A zirconium atom occupying a hafnium lattice site (Zr_Hf) in Hf2InN (P6_3/mmc, No. 194) (site fraction 1/16) was studied in r2SCAN+SOC (remark: doubtful: it includes the strain energy of another functional's geometry), where its substitution energy equals -0.2 eV. A silicon atom occupying a phosphorus lattice site (Si_P) in CoPSe (Pca2_1, No. 29) (site fraction 1/8) was studied in GGA-PBEsol, where its substitution energy equals 1.1 eV. Within DFT-LDA, a sulfur atom occupying a nitrogen lattice site (S_N) (site 1 of 2) in Zr4AlN3 (P6_3/mmc, No. 194) (site fraction 1/18) (remark: doubtful: it includes the strain energy of another functional's geometry) is found to have a substitution energy of 2.5 eV. Within r2SCAN meta-GGA, Ag substituting for In in Mg2Pd9In (P4/mmm) (1 in 4) is found to have a substitution energy of 1.6 eV. Within MACE-MPA-0 (machine-learned potential), a phosphorus atom occupying a nitrogen lattice site (P_N) in Zr6N (C2/m, No. 12) (site fraction 1/4) is found to have a substitution energy of 2.1 eV. Within r2SCAN+D3(BJ)-ATM, an arsenic atom occupying a nitrogen lattice site (As_N) in Y2NO (R-3m, No. 166) (site fraction 1/7) is found to have a substitution energy of 3.2 eV. A manganese atom occupying a chromium lattice site (Mn_Cr) (3-fold site) in Cr23C6 (Fm-3m, No. 225) (site fraction 1/23) was studied in MS-B86bl (remark: doubtful: the cell isn't fully relaxed), where its substitution energy equals 0.0 eV. Within PET-OMat-S (machine-learned potential), S substituting for Cl in Rb2AuCl (R-3m) (1 in 7) is found to have a substitution energy of 2.6 eV. Within vdW-DF3-opt1, Ga substituting for Al (10-fold site) in LaAl (Cmcm) (1 in 16) (remark: doubtful: it includes the strain energy of another functional's geometry) is found to have a substitution energy of -0.4 eV. Within PET-OMat-S (machine-learned potential), a lead atom occupying an indium lattice site (Pb_In) (site 4 of 4) in ordered In0.5Ga0.5As0.875Sb0.125 (Pm, No. 6) (site fraction 1/8) is found to have a substitution energy of 1.0 eV. A germanium atom occupying a silicon lattice site (Ge_Si) (next to 6 Ti) in WTi5C4Si2 (P3m1, No. 156) (site fraction 1/8) was studied in r2SCAN meta-GGA, where its substitution energy equals -0.1 eV. A tellurium atom occupying a sulfur lattice site (Te_S) (next to 6 Pb) in Pb3Sn2S2Se3 (R3m, No. 160) (site fraction 1/8) was studied in vdW-DF3-opt1 (remark: doubtful: it includes the strain energy of another functional's geometry), where its substitution energy equals 0.9 eV. Within PET-OMat-S (machine-learned potential), an indium atom occupying a germanium lattice site (In_Ge) in ordered Sn0.4Ge0.2Si0.4 (P-1, No. 2) (site fraction 1/6) is found to have a substitution energy of 0.3 eV. Within MS1, a selenium atom occupying a chlorine lattice site (Se_Cl) (site 1 of 6) in KTcCl3 (Cc, No. 9) (site fraction 1/24) (remark: doubtful: it includes the strain energy of another functional's geometry) is found to have a substitution energy of 1.3 eV. A gallium atom occupying an indium lattice site (Ga_In) (site 2 of 2) in KInBr3 (P-3, No. 147) (site fraction 1/8) was studied in DFT-LDA (remark: doubtful: it includes the strain energy of another functional's geometry), where its substitution energy equals 0.1 eV. Within r2SCAN meta-GGA, Sn substituting for In in La3In4Ge (I4/mcm) (1 in 16) is found to have a substitution energy of -0.4 eV.